HSE06 hybrid DFT predicts that GaCuAuSc [F-43m, cubic] has a computed band gap of 0.00 eV.

HSE12 predicts that AlCr₃Mn₂Se₈ [R-3m, rhombohedral] has a computed band gap of 1.45 eV.

DFT (PBEsol) gives AuRbS₂(101) [P4/mbm, tetragonal] (14.5-Å-thick slab) a computed band gap of 1.08 eV.

DFT (PBEsol) predicts that ZnAg₂Cu₃ [Cmmm, orthorhombic] has a computed band gap of 0.00 eV.

r2SCAN+rVV10 predicts that VZnO₃(001) [P-1, triclinic] (5.0-Å-thick slab) has a computed band gap of 0.93 eV.

r2SCAN+D3(BJ) gives a free-standing 2D crystal of Sn₄ZrS₂Se₈ [Cm, monoclinic] (2-layer stack) a computed band gap of 0.54 eV.

DFT (PBEsol) gives SnCu₂P₂ [P-3m1, trigonal] a computed band gap of 0.00 eV.

DFT (PBEsol) gives Ni₂Mn₃(110) [P4/mmm, tetragonal] (7.8-Å-thick slab) (remark: doubtful) a computed band gap of 0.00 eV.

DFT (PBEsol) gives the (101) surface of Cr2B [I4/mcm] (9.8 Å film) a computed band gap of 0.00 eV. In the lab, bulk Cr2B (tetragonal, I4/mcm) shows a band gap of 0 eV (metallic, no gap).

mBJ gives InLuBa₂O₅ [Cm, monoclinic] a computed band gap of 4.38 eV.

r2SCAN meta-GGA gives InAgCdMgS₄ [Cm, monoclinic] a computed band gap of 0.85 eV.

DFT (PBEsol) predicts that a (100) film of ScZrIn (about 8 Å thick, with Pb for the outermost In) has a computed band gap of 0.00 eV.

HSE12s predicts that RhMoTi₃(001) [Cmcm, orthorhombic] (4.4-Å-thick slab) has a computed band gap of 0.00 eV.

DFT-LDA predicts that the (100) surface of In2AlNAs2 [I-4m2] (7.9 Å film) has a computed band gap of 0.00 eV.

HSE06 hybrid DFT predicts that SnHgAgCuS₂Se₂ [P1, triclinic] has a computed band gap of 0.41 eV.

HISS gives GaAg₂SrSi(100) [I4mm, tetragonal] (4.4-Å-thick slab) a computed band gap of 0.00 eV.

vdW-DF-C09 predicts that the (001) surface of BiGaO3 [P21/c] (15.1 Å film) has a computed band gap of 3.05 eV.

HSEsol+SOC gives IrLiRb₂H₆(11-20) [P-3m1, trigonal] (5.9-Å-thick slab) a computed band gap of 3.17 eV.

optB88-vdW gives SnAuCa₄N₂ [Amm2, orthorhombic] a computed band gap of 0.00 eV.

DFT (PBEsol) gives potassium bisulfide (KHS) [Cc, monoclinic] a computed band gap of 3.04 eV.

HSE06 hybrid DFT gives Cd₂RbCsP₂(11-20) [P-3m1, trigonal] (8.8-Å-thick slab) a computed band gap of 1.62 eV.

HSE06 hybrid DFT gives the (11-20) surface of Cd3STe2 [P3m1] (6.6 Å film) a computed band gap of 2.31 eV.

r2SCAN meta-GGA gives Ga₃AlS₂Se₄ [P1, triclinic] a computed band gap of 1.98 eV.

HSE06 hybrid DFT gives RhIr₂Mg₆(0001) [P-3m1, trigonal] (8.4-Å-thick slab) a computed band gap of 0.00 eV.